Computed values

DD-PBE0 on HSE06 geometries gives Cu on the Si site (Cu_Si) in beta-SiC (3C polytype, charge -1, spin 1, about C3v symmetry, nucleus: Cu with 4 C at 1.99 to 2.02 Å, part of the defect and with the most spin) (remark: transition-metal guests' couplings missed their lab check; the orbital term is left out, and may be large) a dipolar ⁶³Cu hyperfine coupling A_dip (A∥ = A_iso + 2A_dip) of -48.8 MHz. DD-PBE0 on HSE06 geometries predicts that the Mg-Cu pair (Mg_Hf–Cuᵢ) in monoclinic HfO₂ (space group #14) (charge 0, spin 1/2, about C1 symmetry, nucleus: Cu with 4 O at 1.90 to 1.95 Å, 1 Mg at 2.46 Å and 1 Hf at 2.65 Å, part of the defect and with the most spin) (remark: transition-metal guests' couplings missed their lab check; the orbital term is left out, and may be large) has a dipolar ⁶³Cu hyperfine coupling A_dip (A∥ = A_iso + 2A_dip) of -259 MHz.